Calculations on the initial uptake of tetraisopropoxohafnium with no inhibitor on bare (001) face of TiSi2 in the C54 structure versus a-SiO2 with an areal OH density of 4.1 nm⁻² (p_precursor = 10 Pa) with transition-state theory on optB88-vdW//r2SCAN+rVV10 (no better than guessing on published processes) (remark: r2SCAN+rVV10 missed its lab check on sticking probabilities; first steps on ideal surfaces, not a film's selectivity; one patch of a glass that a learned potential made; the slab has a lower form; this approach missed its lab check on selectivity; uptake on TiSi2(001) may be too high) yield a log10 of the uptake rate on TiSi2(001) over that on SiO2 (150 °C) of 0.0, a log10 of the uptake rate on TiSi2(001) over that on SiO2 (250 °C) of 0.0 and a log10 of the uptake rate on TiSi2(001) over that on SiO2 (350 °C) of 0.0.